Simulation summary

[PET-OMat-S (machine-learned potential)] TaPt2 (space group Immm, No. 71): G_VRH = 108.0 GPa, Young's modulus (Voigt–Reuss–Hill average) = 282.7 GPa, ΔE (vs. I4/mmm phase) = 0.040 meV per atom, Poisson's ratio from the Hill-averaged bulk and shear moduli = 0.309, polycrystalline longitudinal sound velocity = 4.455 km/s, aggregate shear-wave velocity V_S = 2.344 km/s
[r2SCAN+rVV10] laitakarite (Bi4Se2S), at 4.5 GPa: average volume per atom = 27.3 Å^3/atom
[HSE06+BSE] Ba2Ga2TaNbO10 (space group P-1), +2.4% biaxial strain in the (001) plane: binding energy of the lowest Q = 0 exciton = 0.823 eV, BSE refractive index at 589 nm = 2.179
[r2SCAN] cobalt digermanide (space group Cmce, No. 64), +1.5% biaxial strain in the (001) plane, other dimensions held: electronic density of states near the Fermi level (within about 0.4 eV) = 0.421 states/eV per atom, elastic strain energy = 6.589 meV per atom, ⟨σ_∥⟩ (tension positive) = 4.744 GPa
[SCAN] Ba2SrPbTe4 (space group P2/m, No. 10): theoretical bandgap = 2.25 eV
[AM05] CrPdFe4 (space group F-43m): net magnetization = 1.74 Bohr magnetons per atom
[LDA] YSc2InN (space group P4/mmm, No. 123), -0.75% uniaxial strain along [110]: minimum optical phonon frequency ω_min at the Γ point (imaginary modes negative) = 113.2 cm-1
[LDA] HfTeSe (space group C2/m), at 4 GPa: electronic density of states near the Fermi level (within about 0.2 eV) = 0.207 states/eV per atom
[r2SCAN] Na2ScInI4Br2 (space group P-1): minimum optical phonon frequency ω_min at the Γ point (imaginary modes negative) = 30.61 cm-1, ⟨ε_∞⟩ = 4.234, directionally averaged long-wavelength refractive index = 2.058
[vdW-DF-cx] Mg2Hg5S7 (space group R3m, No. 160) (remark: doubtful: it includes the strain energy of another functional's geometry): formation energy per atom = -0.55 eV per atom
[r2SCAN+D3(BJ)] Ti4N3 (space group Cmmm, No. 65): theoretical bandgap = 0.00 eV
[LDA] NiAg3In2 (space group P2/m, No. 10): theoretical bandgap = 0.00 eV
[r2SCAN+SOC] Tl2Ga2AlSb5 (space group R3m, No. 160): electronic density of states near the Fermi level (within about 0.2 eV) = 0.042 states/eV per atom
[HSE06] Cu3Au-type VPt3, -2% uniaxial strain along [111]: minimum optical phonon frequency ω_min at the Γ point (imaginary modes negative) = 121.9 cm-1
[DD-PBE0] NaLiRaSnSe4 (space group I-4, No. 82), +3.6% uniaxial strain along [001], other dimensions held: theoretical bandgap = 3.21 eV
[rVV10] TiSnTaSe6 (space group P3m1, No. 156), +2% biaxial strain in the (10-10) plane: electronic density of states near the Fermi level (within about 0.2 eV) = 0.393 states/eV per atom, elastic strain energy = 4.587 meV per atom, ⟨σ_∥⟩ (tension positive) = 1.448 GPa